Simulation summary

## the gas-phase reaction Sc(iPr-amd)3 + H2O → Sc(OH)(iPr-amd)2 + HiPr-amd, iPr-amd: N,N'-diisopropylacetamidinato
ωB97M(2)//ωB97M-V results
remark: not checked against measurements; the saddle lies below the separated products; the reactants first form a complex; the barrier from the reactants' complex may be much higher
ΔH^‡ at 298 K for one step, referenced to isolated reactants: -13.0 kJ/mol

## peroxo defect of charge +2 arising from hole self-trapping in noncrystalline In-Ga oxide (In:Ga molar ratio 1:5), in a few-Å radius around an O site at the VB edge, original nearest neighbors Ga 1.82 Å, Ga 2.07 Å, In 2.08 Å
HISS results
remark: a learned potential made the glass; not checked against measurements, and a related check on crystals missed; a single hole may be bound too weakly; one site in one model; a lower form of another sort isn't counted
correlation energy U including structural relaxation: -0.39 eV

## a-InGaZnO (In:Ga:Zn = 5:1:6), Zn atom (bonded to 5 O; to 4 O without the defect; 2.34 Å from the defect) at an O vacancy holding two H (charge +2; as one H on metal and a hydroxyl; the missing O was bonded to 1 In and 3 Zn; nearest metals Zn at 1.8 Å, In at 2.0 Å, Zn at 2.4 Å, Zn at 2.4 Å and In at 3.6 Å)
r2SCAN results
remark: such values missed their lab check; a learned potential made the glass; includes a lasting rearrangement of the glass
⁶⁷Zn quadrupole coupling constant (C_Q): 15.7 MHz
quadrupole asymmetry parameter η: 0.02

## a-InGaZnO (In:Ga:Zn = 1:1:4), O atom (bonded to 3 In and 1 Zn; 3.59 Å from the defect) at interstitial H (charge +1; as a hydroxyl; nearest metals Zn at 2.4 Å, Zn at 2.4 Å, Zn at 2.5 Å, Zn at 2.7 Å and Zn at 2.8 Å)
HSE06 on r2SCAN geometries results
remark: such values missed their lab check; a learned potential made the glass; the sign means little, as η is near 1
C_Q(¹⁷O): 1.30 MHz

## cubic GaAs in F-43m, No. 216, (111)[11-2] shear loading, all other σ_ij = 0
r2SCAN results
true stress in shear at 21% strain: 5.50 GPa
true stress in shear at 24.5% strain: 5.94 GPa
true stress in shear at 28% strain: 6.18 GPa
true stress in shear at 31.5% strain: 6.32 GPa
true stress in shear at 35% strain: 6.37 GPa
true stress in shear at 38.5% strain: 6.34 GPa

## Al-doped tetragonal (P42/nmc) Hf0.5Zr0.5O2 with Al on 6.25% of cation sites and compensating vacancies on 1.56% of O sites, lattice-matched to the polar phase's (111) plane under +3% biaxial strain, own minimum-energy orientation, cation disorder from a single Hf15Zr15Al2O63 SQS
PBEsol results
remark: the same calculation in r2SCAN+rVV10 missed its lab check; the tetragonal cell is distorted, and is tetragonal only on average
E − E(monoclinic film): 22.1 meV per formula unit

## adsorbed Co monomer on Cu(111) stretched biaxially by 1.5%
r2SCAN+rVV10 results
shortest distance to an Cu atom at the most stable adsorption site: 2.37 Å
adatom z coordinate at its ground-state site, with the clean surface's topmost atom at z = 0: 1.80 Å
Bader partial charge at the energetically preferred site: 0.19 e
magnitude of the Hirshfeld atomic spin population N↑ − N↓ of the adatom at the minimum-energy site: 2.13 μB
ΔE(hcp − fcc): 0.009 eV

## theta-Al2O3 in C2/m, No. 12, aluminum–oxygen divacancy (VAl–VO), lowest-energy configuration for each charge state
HSE06 results
remark: not checked against measurements
relaxation volume at charge +1, Fermi level at the top of the valence band: -0.9 Å³
Ω_rel for q = +1 with E_F at the conduction-band minimum: 6.4 Å³